First-principles data

| Compound | Symmetry | System | Method | Remark | Result |
|---|---|---|---|---|---|
| Ti4PtZn | P4/mmm | - | GGA-PBEsol | - | D(E) averaged from about 0.2 eV below to about 0.2 eV above E_F 0.722 states/eV per atom; G_VRH 64.32 GPa; Hill Young's modulus E_H 168.0 GPa; C11 207.5 GPa; C12 120.5 GPa; C13 122.0 GPa |
| Hf4ZrC5 | I4/mmm | (110) face, 4.6 Å film | r²SCAN | - | D(E) averaged from about 0.2 eV below to about 0.2 eV above E_F 0.114 states/eV per atom |
| AuCu2Zn | - | slab cut parallel to the (100) plane, about 8 Å thick, with Hg for the outermost Au | GGA-PBEsol | doubtful | D(E) averaged from about 0.2 eV below to about 0.2 eV above E_F 0.284 states/eV per atom |
| HT-TiPtGe | - | (001) face, 15.0 Å film | HSE06 | - | D(E) averaged from about 0.2 eV below to about 0.2 eV above E_F 0.251 states/eV per atom |
| Ag3Sn | - | slab cut parallel to the (0001) plane, about 7 Å thick, with Pb for the outermost Sn | r²SCAN+rVV10 | doubtful | D(E) averaged from about 0.2 eV below to about 0.2 eV above E_F 0.420 states/eV per atom |
| Au2Al | Pnma | (001) face, 13.3 Å film | LDA | - | D(E) averaged from about 0.2 eV below to about 0.2 eV above E_F 0.304 states/eV per atom |
| Mo2Se3Te | Pm | 2D sheet, 3 layers | rMS-RPBEl | - | D(E) averaged from about 0.2 eV below to about 0.2 eV above E_F 0.179 states/eV per atom |
| Ta4FePt | P4/mcc | (101) face, 5.9 Å film | HSE06 | - | D(E) averaged from about 0.2 eV below to about 0.2 eV above E_F 0.683 states/eV per atom |
| barium disilicide (BaSi2) | - | slab cut parallel to the (010) plane, about 8 Å thick, with Sr for the outermost Ba | r²SCAN | - | D(E) averaged from about 0.2 eV below to about 0.2 eV above E_F 0.504 states/eV per atom |
| TiMoAl2 | Imm2 | (010) face, 12.6 Å film | OFR2 | - | D(E) averaged from about 0.2 eV below to about 0.2 eV above E_F 0.692 states/eV per atom |
| CuAl2Se4 | I-42m | (101) face, 14.3 Å film | SOGGA | - | D(E) averaged from about 0.2 eV below to about 0.2 eV above E_F 0.606 states/eV per atom |
| SmTiGe | I4/mmm | - | HISS | - | D(E) averaged from about 0.2 eV below to about 0.2 eV above E_F 0.229 states/eV per atom; spin polarisation near the Fermi level 57.40 %; highest spin moment of any atom 5.317 μ_B |
| Sc4Pd2AgIn | R-3m | (10-10) face, 4.1 Å film | r²SCAN+rVV10 | - | D(E) averaged from about 0.2 eV below to about 0.2 eV above E_F 1.082 states/eV per atom |
| NbIrCo | P63/mmc | - | MS-PBEl | - | D(E) averaged from about 0.2 eV below to about 0.2 eV above E_F 0.751 states/eV per atom |
| CeC2 | - | (110) film, about 10 Å thick | r²SCAN | - | D(E) averaged from about 0.2 eV below to about 0.2 eV above E_F 1.675 states/eV per atom |
| CdSn4Te5 | I4 | (110) face, 20.9 Å film | GGA-PBEsol | - | D(E) averaged from about 0.2 eV below to about 0.2 eV above E_F 0.157 states/eV per atom |
| AgCu2 | I4/mmm | - | HSE06 | - | D(E) averaged from about 0.2 eV below to about 0.2 eV above E_F 0.221 states/eV per atom; mean magnitude of the group velocity on the Fermi surface 13.41 10⁵ m/s |
| BaAl2Si2 | I4/mmm | (101) face, 16.0 Å film | LDA | - | D(E) averaged from about 0.2 eV below to about 0.2 eV above E_F 0.285 states/eV per atom |
| TaAuAg | - | slab cut parallel to the (110) plane, about 8 Å thick, with Cd for the outermost Ag | r²SCAN | - | D(E) averaged from about 0.2 eV below to about 0.2 eV above E_F 0.427 states/eV per atom |
| Ni6GeTe2 | I4mm | (100) face, 7.4 Å film | HSEsol | - | D(E) averaged from about 0.2 eV below to about 0.2 eV above E_F 0.489 states/eV per atom |
| Ti5In4Al | P4/mmm | (101) surface, 5.8 Å film | GGA-PBEsol | - | D(E) averaged from about 0.2 eV below to about 0.2 eV above E_F 1.738 states/eV per atom |
| TiRuRhZn | P4mm | (110) face, 6.5 Å film | r²SCAN | - | D(E) averaged from about 0.2 eV below to about 0.2 eV above E_F 0.677 states/eV per atom |
| Ti3Cu2Ga | P4/mmm | (110) surface, 5.9 Å film | r²SCAN | - | D(E) averaged from about 0.2 eV below to about 0.2 eV above E_F 1.160 states/eV per atom |
| ScPt2In | - | slab cut parallel to the (110) plane, about 9 Å thick | MS0 | - | D(E) averaged from about 0.2 eV below to about 0.2 eV above E_F 0.369 states/eV per atom |